Simulation summary

An O atom (bonded to 2 In and 2 Ga at 1.87 to 2.48 Å) in amorphous In-Ga-Zn-O (In:Ga:Zn = 1:2:1) (defect-free, quenched sample 1) was studied in DFT (r2SCAN) (remark: such values missed their lab check; a learned potential made the glass), where its nuclear quadrupole coupling constant C_Q of ¹⁷O equals 2.70 MHz and its asymmetry parameter of the nuclear quadrupole interaction equals 0.57. an isolated C⁰–Re⁰ atom pair (lowest electronic state found, head-on collision, by centre-of-mass energy) was studied in scalar-relativistic ωB97M-V (remark: not checked against measurements; lacks spin-orbit coupling, which matters here), where its minimum approach distance at an energy of 1 eV equals 1.316 Å, its minimum approach distance at an energy of 3 eV equals 1.277 Å, its minimum approach distance at an energy of 10 eV equals 1.184 Å, its minimum approach distance at an energy of 30 eV equals 1.040 Å and its minimum approach distance at an energy of 100 eV equals 0.839 Å. Within ωB97X-D3(BJ), the gas-phase ligand exchange IrF6 + Zn(C2H5)2 → Ir(C2H5)F5 + Zn(C2H5)F is found to have a transition-state entropy at 298 K and 1 bar (relative to the separated reactants, quartet path, step 2 of 2) of -135.6 J/(mol K) and a zero-point contribution to the transition-state enthalpy (relative to the separated reactants, quartet path, step 2 of 2) of -4.0 kJ/mol. Within r2SCAN+rVV10, Hf(OiPr)4 adsorbed on α-cristobalite SiO2(101) with 4.9 single silanols per nm² (coverage 0.61 per nm², intact) (remark: at best metastable, as a reacted form is lower in r2SCAN+rVV10) is found to have a net QTAIM charge of the adsorbate of 0.06 e and a vacuum-level change caused by the adsorbate of -0.28 eV.